| formula | symmetry | case | theory | result |
|---|---|---|---|---|
| Rb2Cu2SnTe4 | Fmm2 | - | r²SCAN | DOS effective mass of electrons mde 0.453 m_0; m*e along the lightest axis 0.44 m_0; electron effective mass in the heaviest direction 0.50 m_0; energy separation to the next conduction band at the CBM 2.16 eV; hole DOS mass 1.586 m_0; lowest hole effective mass in any crystal direction 0.384 m_0 |
| Si2H2BrCl | Pm | start: r²SCAN | GW (G0W0 from r2SCAN) | calculated energy gap 4.6 eV |
| Ba2NCl | R-3m | - | r²SCAN | density 4.84 g/cm^3; formation energy ΔEcp relative to the most competing phases -50 meV atom⁻¹; E_coh per atom 4.12 eV atom⁻¹ |
| Au2PbSb | P-6m2 | - | r2SCAN+rVV10 | calculated energy gap 0.0 eV |
| CsPbBiS3 | P3m1 | - | r²SCAN | electronic dielectric constant 8.18 |
| Li2SrMg2Pt | P-3m1 | - | PBEsol | formation enthalpy -0.4 eV atom⁻¹ |
| K4Po3 | R-3m | - | HSE06 | calculated energy gap 1.5 eV |
| TiCrRu2As2 | R3m | - | HSE06 | calculated energy gap 0.8 eV |